DFT results

AgSnCl3 in #1 by HSE06 → calculated E_g (direct) 4.209 eV
Sn4PbHgSe6 in #12 by TPSS → cell volume per atom 27.3 Å³/atom
In3GaAl3Sb7 in R3m by PET-OMAD-S+D3(BJ) (machine-learned potential) (remark: without LO-TO splitting) → highest Γ-point phonon frequency 326 cm⁻¹
Mn3Pt5 in #10, (001) plane strained biaxially by -1% by r2SCAN → near-Fermi-level density of states (DOS, window half-width ≈ 0.4 eV) 0.512 states/eV per atom, maximum spin magnetic moment on a single atom 3.943 μB